DFT results

At the r²SCAN+rVV10 level, NaLiAl2Te4 (space group I-4, #82) (at 300 K) shows a phonon thermal conductivity in the a direction inside one 100 nm grain of 1.2 W/m-K, a phonon thermal conductivity in the b direction inside one 100 nm grain of 1.2 W/m-K and a κL along c in a single 100 nm grain of 1.1 W/m-K. At the r²SCAN level, CaGeS2 (space group Pmc2_1, #26) (at 300 K) shows a phonon thermal conductivity in the a direction inside one 100 nm grain of 2.8 W/m-K, a phonon thermal conductivity in the b direction inside one 100 nm grain of 2.2 W/m-K and a κL along c in a single 100 nm grain of 1.4 W/m-K. At the r²SCAN+rVV10 level, BaY2S4 (space group Pnma, #62) (at 300 K) shows a phonon thermal conductivity in the a direction inside one 100 nm grain of 1.6 W/m-K, a phonon thermal conductivity in the b direction inside one 100 nm grain of 3.7 W/m-K and a κL along c in a single 100 nm grain of 1.6 W/m-K. According to r²SCAN, LiLa2VO6 (space group P-1, #2) (at 300 K) has a phonon thermal conductivity in the a direction inside one 100 nm grain of 3.7 W/m-K, a phonon thermal conductivity in the b direction inside one 100 nm grain of 3.7 W/m-K and a κL along c in a single 100 nm grain of 1.8 W/m-K. According to r²SCAN+rVV10, Sn2TeAt2 (space group R-3m) (at 300 K) has a phonon thermal conductivity in the a direction inside one 100 nm grain of 1.0 W/m-K, a phonon thermal conductivity in the b direction inside one 100 nm grain of 1.0 W/m-K and a κL along c in a single 100 nm grain of 0.37 W/m-K. At the r²SCAN+U level, Mg14NiCoO16 (space group Pmmm, #47) (at 300 K) shows a phonon thermal conductivity in the a direction inside one 100 nm grain of 16 W/m-K, a phonon thermal conductivity in the b direction inside one 100 nm grain of 15 W/m-K and a κL along c in a single 100 nm grain of 13 W/m-K. At the r²SCAN+rVV10 level, BiCuO2 (space group P2_1/m, #11) (at 600 K) shows a phonon thermal conductivity in the a direction inside one 100 nm grain of 2.1 W/m-K, a phonon thermal conductivity in the b direction inside one 100 nm grain of 2.7 W/m-K and a κL along c in a single 100 nm grain of 1.6 W/m-K. At the r²SCAN level, AgAu2O4 (space group I41/a) (at 300 K) shows a phonon thermal conductivity in the a direction inside one 100 nm grain of 8.4 W/m-K, a phonon thermal conductivity in the b direction inside one 100 nm grain of 8.4 W/m-K and a κL along c in a single 100 nm grain of 8.2 W/m-K. At the r²SCAN level, double perovskite Ca2LuNbO6 (at 600 K) shows a phonon thermal conductivity in the a direction inside one 100 nm grain of 1.7 W/m-K, a phonon thermal conductivity in the b direction inside one 100 nm grain of 1.6 W/m-K and a κL along c in a single 100 nm grain of 1.7 W/m-K. At the r²SCAN level, beta-CeZnPO (at 300 K) shows a phonon thermal conductivity in the a direction inside one 100 nm grain of 5.0 W/m-K, a phonon thermal conductivity in the b direction inside one 100 nm grain of 5.0 W/m-K and a κL along c in a single 100 nm grain of 2.5 W/m-K. According to r²SCAN, β-Na2S2 (at 300 K) has a phonon thermal conductivity in the a direction inside one 100 nm grain of 1.9 W/m-K, a phonon thermal conductivity in the b direction inside one 100 nm grain of 1.9 W/m-K and a κL along c in a single 100 nm grain of 1.1 W/m-K. According to r²SCAN+U, Y2MgMnO6 (space group P2_1/c, #14) (at 300 K) has a phonon thermal conductivity in the a direction inside one 100 nm grain of 4.5 W/m-K, a phonon thermal conductivity in the b direction inside one 100 nm grain of 4.3 W/m-K and a κL along c in a single 100 nm grain of 4.5 W/m-K.